Relaxed structures from a DFT study of Mn on In's site in InAlP2 (P-4m2)

They can include metastable forms and reference structures, such as a clean host or a free molecule. Learned potentials proposed many of the starting structures, and made any amorphous part.

A periodic cell (Al12In11MnP24, charge -2, net moment 4 μB), relaxed in HSE06:
48
Lattice="-4.0164 -8.0328 -5.6938 4.0164 -8.0328 5.6938 -8.0328 4.0164 5.6938" pbc="T T T"
Al -2.035 -10.05 -2.854
Al -5.992 -6.017 -2.859
Al -2.037 -6.014 -2.857
P -6.029 -8.03 -1.553
P -2.011 -8.031 -1.556
P -1.986 -12.063 -1.55
P -6.036 -4.011 -1.539
P -1.995 -4.006 -1.545
In -3.995 -12.061 -0.001
In 0.008 -12.107 0.03
In -4.018 -8.035 -0.003
In -0.008 -8.034 0
Mn -12.044 -4.018 0.004
In -8.097 -4.015 -0.042
In -4.012 -4.004 -0.003
In -0.004 -3.959 0.035
P 0.002 -14.133 1.53
P 0.004 -10.053 1.536
P -4.01 -10.043 1.545
P -8.046 -6.014 1.542
P -4.016 -6.022 1.547
P 0.002 -6.016 1.537
P -8.047 -2.015 1.539
P -4.01 -1.997 1.549
P 0.002 -1.93 1.535
Al -1.998 -10.045 2.845
Al -6.037 -6.027 2.839
Al -2 -6.03 2.845
Al -6.033 -1.998 2.832
Al -1.977 -2.01 2.835
Al -6.028 -10.072 2.85
Al 2.009 -10.016 2.86
Al 2.01 -6.055 2.859
P -6.11 -12.054 4.143
P -6.035 -8.04 4.131
P -1.996 -8.037 4.146
P -6.032 -4.012 4.133
P -2.002 -4.022 4.145
P -6.046 0.006 4.137
P 2.095 -8.035 4.157
In -4.019 -8.037 5.683
In 0.064 -8.032 5.66
In -4.016 -4.019 5.687
In -4.029 0.007 5.685
P -4.019 -6.029 7.233
P 0.015 -6.038 7.239
P -4.021 -2.006 7.229
Al -2.004 -6.002 8.539

A periodic cell (Al12In11MnP24, charge +4, net moment 2 μB), relaxed in HSE06:
48
Lattice="-4.0164 -8.0328 -5.6938 4.0164 -8.0328 5.6938 -8.0328 4.0164 5.6938" pbc="T T T"
Al -6.047 -6.052 -2.847
Al -2.015 -6.059 -2.842
P -1.997 -12.019 -1.556
P -6.07 -4.04 -1.564
P -6.037 -8.039 -1.55
P -2.002 -8.039 -1.524
P -2.033 -4.045 -1.548
In -4.027 -8.031 -0.036
In -8.081 -4.032 -0.021
In -4.049 -4.033 -0.034
Mn -0.015 0.005 0.009
P -0.015 -14.146 1.501
P 0.008 -1.912 1.488
P -4.018 -10.055 1.611
P 0.02 -10.058 1.57
P -8.023 -6.037 1.563
P -3.997 -6.039 1.583
P 0.032 -6.013 1.569
P -8.043 -2.013 1.554
P -4.024 -2.024 1.557
Al -10.024 -5.989 2.848
Al -6.032 -2.023 2.849
Al -2.013 -1.978 2.825
Al -6.061 -10.006 2.861
Al -1.976 -10.047 2.861
Al -6.009 -6.021 2.857
Al -1.965 -6.013 2.851
P -6.011 -8.024 4.148
P -1.951 -8.028 4.137
P -6.036 -4.02 4.142
P -1.987 -3.992 4.12
P -6.044 -0.013 4.134
P -6.163 -12.054 4.177
P 2.123 -8.029 4.174
In -3.98 -8.039 5.64
In -4.008 -4.003 5.622
In -4.036 0.004 5.641
In -8.016 -8.041 5.67
In 0.045 -8.03 5.694
In -8.016 -4.016 5.704
In 0.009 -3.998 5.65
In -8.043 0.003 5.664
P -4.023 -6.022 7.231
P -4.014 -2.002 7.242
P -0.026 -5.992 7.272
Al -6.006 -6.063 8.547
Al -2.057 -6.056 8.546
Al -5.996 -1.965 8.547

A periodic cell (Al12In11MnP24, charge +2, net moment 2 μB), relaxed in DD-RSH-CAM:
48
Lattice="-4.0164 -8.0328 -5.6938 4.0164 -8.0328 5.6938 -8.0328 4.0164 5.6938" pbc="T T T"
Mn -4.011 -8.03 -5.688
Al -1.994 -10.027 -2.822
Al -6.033 -6.031 -2.82
Al -2.001 -6.038 -2.822
P -1.988 -12.052 -1.553
P -6.046 -8.03 -1.533
P -1.994 -8.034 -1.531
P -6.095 -4.02 -1.532
P -2.03 -4.019 -1.548
In -4.02 -8.027 -0.028
In -8.128 -4.018 0.021
In -4.052 -4.021 -0.022
P -8.054 -2 1.544
P -0.005 -14.127 1.584
P 0.011 -10.074 1.558
P -4.003 -10.043 1.588
P -8.049 -6.027 1.552
P -4.012 -6.03 1.596
P 0.025 -5.992 1.551
P -4.02 -2.01 1.58
P 0.001 -1.938 1.583
Al -6.049 -10.025 2.819
Al -6.046 -6.017 2.849
Al -1.969 -6.011 2.847
Al -6.056 -2.014 2.843
Al -1.982 -10.05 2.858
Al -2.009 -1.999 2.87
P -6.125 -12.057 4.086
P -6.003 -8.039 4.124
P -1.952 -8.031 4.131
P 2.11 -8.037 4.085
P -6.032 -4.014 4.135
P -2.004 -4.012 4.145
P -6.04 0.005 4.12
In -8.006 -8.086 5.674
In -3.985 -8.048 5.662
In 0.087 -8.041 5.669
In -8.022 -4.019 5.703
In -4.026 -4.013 5.672
In 0.014 -4.011 5.66
In -4.048 0.015 5.681
In -8.038 0.055 5.671
P -4.021 -6.038 7.197
P -4.008 -1.998 7.207
P 0.006 -6.021 7.263
Al -5.998 -6.061 8.514
Al -2.046 -6.047 8.498
Al -5.985 -1.982 8.512

A periodic cell (Al12In11MnP24, charge +1, net moment 3 μB), relaxed in DD-RSH-CAM:
48
Lattice="-4.0164 -8.0328 -5.6938 4.0164 -8.0328 5.6938 -8.0328 4.0164 5.6938" pbc="T T T"
Mn -4.016 -8.03 -5.687
Al -1.99 -10.03 -2.818
Al -6.053 -6.032 -2.816
Al -2.003 -6.035 -2.821
P -1.997 -12.057 -1.548
P -6.032 -8.029 -1.534
P -2.002 -8.033 -1.531
P -6.081 -4.019 -1.534
P -2.035 -4.014 -1.55
In -4.004 -12.047 0.005
In -4.018 -8.028 0.015
In -8.124 -4.011 0.017
In -4.044 -4.017 0.014
In -0.015 -3.954 -0.021
P -0.011 -14.127 1.592
P 0.006 -10.081 1.557
P -4.003 -10.042 1.558
P -8.048 -6.02 1.554
P -4.014 -6.02 1.566
P 0.025 -5.99 1.551
P -8.053 -1.999 1.551
P -4.018 -2.008 1.558
P -0.001 -1.935 1.593
Al -6.033 -10.036 2.81
Al -6.027 -6.022 2.844
Al -1.99 -6.01 2.84
Al -6.039 -2.004 2.838
Al -2.003 -10.054 2.856
Al -2.026 -1.996 2.873
P -6.129 -12.059 4.083
P -6.004 -8.047 4.118
P -1.942 -8.03 4.12
P 2.103 -8.038 4.087
P -6.034 -4.012 4.125
P -1.992 -4.014 4.139
P -6.05 0.011 4.121
In -8.005 -8.093 5.669
In -3.978 -8.05 5.66
In 0.082 -8.042 5.7
In -8.022 -4.021 5.698
In -4.017 -4.019 5.669
In -4.043 0.017 5.681
P -4.019 -6.042 7.202
P 0.007 -6.03 7.237
P -4.008 -2.002 7.206
Al -5.999 -6.057 8.512
Al -2.03 -6.042 8.493
Al -5.983 -1.985 8.513

A periodic cell (Al12In11MnP24, net moment 4 μB), relaxed in DD-RSH-CAM:
48
Lattice="-4.0164 -8.0328 -5.6938 4.0164 -8.0328 5.6938 -8.0328 4.0164 5.6938" pbc="T T T"
Al -6.037 -6.036 -2.838
P -2.006 -12.065 -1.57
P -6.037 -4.02 -1.56
P -2.02 -4 -1.559
P -6.036 -8.029 -1.533
P -2.002 -8.027 -1.537
In -4.018 -8.031 0.01
In -8.075 -4.013 -0.029
In -4.028 -4.015 0.003
P 0.004 -10.079 1.536
P -4.018 -10.048 1.543
P 0.005 -5.985 1.54
P -8.036 -2.011 1.548
P -4.017 -1.999 1.546
P 0.005 -14.142 1.582
P -8.038 -6.01 1.554
P -4.017 -6.02 1.558
P -0.003 -1.929 1.591
Al -6.02 -10.071 2.845
Al -2.01 -10.053 2.832
Al -6.03 -6.027 2.845
Al -2.005 -6.023 2.843
Al -6.028 -2.001 2.836
Al -10.025 -6.011 2.865
Al -10.025 -2.012 2.861
Al -2.027 -1.994 2.865
P -6.07 -12.054 4.137
P -6.016 -8.047 4.126
P -1.996 -8.041 4.121
P 2.048 -8.043 4.132
P -6.022 -4.012 4.129
P -2.007 -4.016 4.136
P -6.022 0.014 4.128
In -8.026 -8.104 5.666
In -4.005 -8.036 5.686
In 0.037 -8.032 5.66
In -8.02 -4.016 5.696
In -4.017 -4.016 5.692
In 0.009 -4.024 5.691
In -4.032 0.004 5.711
In -8.033 0.071 5.664
P -4.012 -6.028 7.233
P 0.005 -6.033 7.235
P -4.017 -2.009 7.243
Al -6.019 -6.009 8.528
Al -2.002 -6 8.531
Al -6.019 -2.035 8.537
Mn -4.02 -4.02 11.358

A periodic cell (Al12In11MnP24, charge -1, net moment 5 μB), relaxed in DD-RSH-CAM:
48
Lattice="-4.0164 -8.0328 -5.6938 4.0164 -8.0328 5.6938 -8.0328 4.0164 5.6938" pbc="T T T"
Mn -4.013 -8.035 -5.689
Al -2.032 -10.057 -2.853
Al -5.998 -6.01 -2.856
Al -2.033 -6.009 -2.852
P -1.988 -12.064 -1.557
P -6.035 -8.03 -1.563
P -2.004 -8.033 -1.567
P -1.994 -4.003 -1.552
P -6.034 -4.01 -1.542
In -3.995 -12.063 -0.002
In 0.005 -12.092 0.027
In -4.016 -8.031 -0.016
In -0.006 -8.033 -0.002
In -8.082 -4.013 -0.033
In -4.01 -4.004 -0.006
In 0.001 -3.974 0.026
P 0.002 -14.101 1.546
P -4.009 -10.038 1.537
P -0.004 -10.046 1.54
P -8.041 -6.016 1.549
P -4.017 -6.023 1.546
P -0.006 -6.018 1.541
P -0.001 -1.966 1.549
P -8.042 -2.014 1.55
P -4.014 -1.998 1.553
Al -6.015 -10.066 2.848
Al -2.004 -10.045 2.844
Al -6.03 -6.03 2.842
Al -2.005 -6.027 2.847
Al -6.029 -2.002 2.84
Al -1.985 -2.018 2.84
Al 1.999 -10.018 2.852
Al 2 -6.051 2.851
P -6.078 -12.051 4.134
P -6.033 -8.04 4.132
P -2.003 -8.036 4.138
P 2.062 -8.035 4.138
P -6.028 -4.016 4.132
P -2.007 -4.023 4.149
P -6.035 0.007 4.131
In -4.018 -8.038 5.688
In 0.05 -8.035 5.658
In -4.018 -4.019 5.698
In -4.024 0.005 5.689
P -4.018 -6.032 7.244
P 0.014 -6.042 7.24
P -4.017 -2.004 7.243
Al -1.997 -6.002 8.537

A periodic cell (Al12In11MnP24, charge +4), relaxed in DD-RSH-CAM:
48
Lattice="-4.0164 -8.0328 -5.6938 4.0164 -8.0328 5.6938 -8.0328 4.0164 5.6938" pbc="T T T"
Al -2.06 -10.023 -2.894
Al -5.975 -6.056 -2.888
P -1.991 -12.013 -1.563
P -6.049 -8.057 -1.555
P -6.059 -4.056 -1.571
P -2.023 -4.044 -1.573
P -1.998 -8.041 -1.539
In -8.105 -4.028 -0.08
In -4.035 -4.031 -0.057
In -0.001 -12.094 0.025
In -4.026 -8.053 -0.05
In 0.001 -8.021 0.023
In -0.006 -3.965 0.017
Mn -0.007 -0.015 0.008
P -0.005 -14.246 1.447
P -0.009 -1.83 1.442
P -4.025 -10.07 1.638
P 0.031 -10.069 1.597
P -4.006 -6.051 1.59
P -8.052 -6.003 1.563
P 0.044 -6 1.58
P -8.034 -2.017 1.56
P -4.01 -2.024 1.564
Al -6.043 -6.042 2.842
Al -1.962 -6.034 2.834
Al -10.076 -2.02 2.794
Al -6.019 -1.996 2.832
Al -1.973 -1.994 2.786
Al -6.06 -10.061 2.9
Al -1.966 -10.037 2.866
Al 2.037 -9.987 2.894
Al 2.027 -6.044 2.9
P -6.056 -4.022 4.132
P -1.986 -4.001 4.105
P -6.065 0.016 4.122
P -6.22 -12.043 4.246
P -6.04 -8.034 4.153
P -1.957 -8.025 4.152
P 2.187 -8.02 4.254
In -3.998 -8.019 5.619
In -4.014 -3.987 5.602
In 0.015 -4.019 5.636
In -4.044 -0.004 5.649
In 0.075 -8.033 5.66
P -4.007 -6.028 7.269
P -0.004 -6.003 7.295
P -4.02 -2.007 7.271
Al -2.014 -5.97 8.572

A periodic cell (Al12In11MnP24, charge -2, net moment 4 μB), relaxed in DD-RSH-CAM:
48
Lattice="-4.0164 -8.0328 -5.6938 4.0164 -8.0328 5.6938 -8.0328 4.0164 5.6938" pbc="T T T"
Al -2.031 -10.055 -2.847
Al -5.996 -6.012 -2.85
Al -2.032 -6.009 -2.849
P -1.985 -12.066 -1.552
P -6.031 -8.031 -1.559
P -2.01 -8.032 -1.563
P -6.033 -4.007 -1.541
P -1.996 -4.002 -1.547
In -3.995 -12.061 0
In 0.011 -12.095 0.028
In -4.018 -8.033 -0.006
In -0.006 -8.034 -0.004
Mn -12.043 -4.018 0.005
In -8.087 -4.015 -0.038
In -4.013 -4.004 0.001
In -0.002 -3.97 0.033
P -4.006 -10.04 1.545
P 0 -10.049 1.54
P -8.046 -6.015 1.549
P -0.002 -6.02 1.541
P -8.046 -2.015 1.546
P 0.002 -14.107 1.551
P -4.018 -6.023 1.552
P -4.011 -1.997 1.556
P 0.001 -1.957 1.555
Al -6.022 -10.066 2.842
Al -1.999 -10.044 2.845
Al -6.036 -6.026 2.84
Al -2.002 -6.03 2.845
Al -6.033 -1.999 2.833
Al -1.983 -2.016 2.845
Al 2.005 -10.02 2.853
Al 2.006 -6.051 2.851
P -6.084 -12.053 4.122
P -6.032 -8.039 4.124
P -2 -8.036 4.138
P 2.069 -8.035 4.136
P -6.03 -4.012 4.127
P -2.004 -4.027 4.145
P -6.045 0.006 4.129
In -4.019 -8.039 5.683
In 0.052 -8.034 5.66
In -4.017 -4.019 5.689
In -4.031 0.009 5.685
P -4.019 -6.032 7.237
P 0.018 -6.04 7.241
P -4.02 -2.003 7.234
Al -1.999 -6.008 8.531

A periodic cell (Al12In11MnP24, charge +4, net moment 2 μB), relaxed in DD-RSH-CAM:
48
Lattice="-4.0164 -8.0328 -5.6938 4.0164 -8.0328 5.6938 -8.0328 4.0164 5.6938" pbc="T T T"
Al -1.994 -10.02 -2.823
Al -6.032 -6.027 -2.82
Al -2.015 -6.026 -2.815
P -1.989 -12.044 -1.556
P -6.046 -8.03 -1.543
P -2.008 -8.036 -1.528
P -6.083 -4.021 -1.543
P -2.034 -4.017 -1.537
Mn -0.01 -16.055 0.007
In -4.024 -8.024 -0.03
In -8.118 -4.026 -0.028
In -4.05 -4.017 -0.021
P -0.01 -14.111 1.587
P -4.011 -10.059 1.6
P 0.009 -10.075 1.563
P -8.034 -6.028 1.577
P -4.003 -6.036 1.592
P 0.017 -6.014 1.56
P -8.048 -2.015 1.571
P -4.013 -2.011 1.581
P 0.012 -1.947 1.57
Al -6.054 -10.016 2.83
Al -1.978 -10.047 2.861
Al -6.017 -6.025 2.855
Al -1.97 -6.017 2.85
Al -6.03 -2.012 2.851
Al -1.999 -1.984 2.855
P -6.126 -12.058 4.089
P -6.018 -8.04 4.131
P -1.953 -8.035 4.131
P 2.091 -8.034 4.091
P -6.04 -4.022 4.132
P -1.995 -4.009 4.129
P -6.056 0 4.123
In -3.984 -8.052 5.63
In -4.012 -4.009 5.633
In -4.045 0.016 5.642
In -8.009 -8.073 5.675
In 0.075 -8.037 5.661
In -8.014 -4.014 5.697
In 0.02 -4.012 5.653
In -8.04 0.041 5.681
P -4.019 -6.041 7.222
P -4.021 -1.998 7.23
P 0.003 -6.025 7.265
Al -6.006 -6.052 8.527
Al -2.032 -6.051 8.515
Al -6.004 -1.973 8.524
